DFT results

The reaction [C4H11O2Si]* + Mo(CO)6 → [C4H11O2Si]Mo(CO)5* + CO at a full inhibitor layer of butyltrihydroxysilane (bound by Si(nBu)(OH)3 + H* → SiC4H11O2* + H2O; 2.8 per nm²) on amorphous SiO2 with 4.1 OH per nm² (1.45 nm² cell, gas at 10 Pa) was studied in transition-state theory on HSE06-D3(BJ)//r²SCAN+rVV10 (remark: not checked against measurements; an unconfirmed saddle; one patch of a glass that a learned potential made; the slab has a lower form; with estimated vibrations), where its Arrhenius activation energy at 250 °C, relative to the adsorbed state equals 1.46 eV, its log10 of the surface reaction rate constant relative to the adsorbed state, k in s⁻¹, T = 250 °C equals -1.7, its log kb (base 10, backward reaction, s⁻¹) at 250 °C equals 8.1 and its log10 of the reaction probability at 250 °C equals -12.4.
Within r²SCAN (VASP), carbon replacing aluminum at the intrinsic stacking fault on the (111) plane in cubic AlSb (No. 216) (charge +1) (remark: not checked against measurements; uncertain by about 0.005 eV from the potential step across the fault) is found to have a dopant segregation energy at the site closest to the fault plane, taken from the side of the polar fault with the lower dopant energy, negative values meaning segregation is favored of 0.018 eV and a dopant segregation energy at the most favorable site near the fault, taken from the side of the polar fault with the lower dopant energy, negative values meaning segregation is favored of -0.017 eV.
a parallel bilayer of MoSe2 in AbA BcB stacking (at +2% biaxial strain, sites lettered from the bottom, anions in capitals) was studied in r²SCAN+rVV10 (remark: not checked against measurements), where its bottom-to-top interlayer electron transfer Δn equals 1.74 ×10¹² cm⁻².
Within B3LYP-D4/C-PCM with 12 explicit outer waters, aqueous [Cu(CHN4)(H2O)4]⁺ (square pyramidal, doublet, ligand bound by 1 ring N; ligand, in any protonation state: tetrazolate) is found to have an average distance from copper to the nitrogen donor in the ligand's ring of 2.007 angstrom, a mean bond length ⟨Cu–Ow⟩ of 2.080 angstrom, a H-bond count with outer waters (solute as donor) of 7 and a no. of H-bonds accepted from outer H₂O of 4.
Within PBE0-D3(BJ)//ωB97X-D3(BJ), the gas-phase electron–RhCl₂ collision process yielding the RhCl⁺ fragment ion, a neutral Cl atom and 2 free electrons (remark: not checked against measurements) is found to have a thermodynamic energy threshold E_thr at 0 K of 12.13 eV.
Within LDA, polar orthorhombic ZrO₂ (space group 29) with cation-site Ba at 3.12% and compensating O vacancies on 1.56% of the O sublattice (clamped to the polar phase's (001) plane at 0% biaxial strain, in its own lowest orientation, one quasi-random Zr31BaO63 cell) (remark: not checked against measurements) is found to have an energy referenced to the polar Pca21 film of 0.0 meV per formula unit.
one F atom replacing one O atom in a-In₂O₃ (at an O site originally bonded to In at 2.17 Å, In at 2.18 Å, In at 2.29 Å, In at 2.37 Å, Fermi level at the conduction band minimum, against ½F2 and ½O2) was studied in DD-PBE0 (remark: a learned potential made the glass; not checked against measurements; one site in one model), where its defect formation energy, q = +1 equals -2.00 eV and its defect formation energy, q = -1 equals 0.47 eV.
Within r²SCAN-D4//ωB97X-D3(BJ), the gas-phase reaction SiCl(CH3)3 + Si(OH)3(Si(OH)3) → Si(CH3)3(Si(OH)3) + SiCl(OH)3 (second reactant: a molecular model of an oxygen vacancy, which is an Si-Si bond; surface modeled: silica) (remark: not checked against measurements) is found to have an enthalpy of reaction at 298 K of 7.8 kJ mol⁻¹.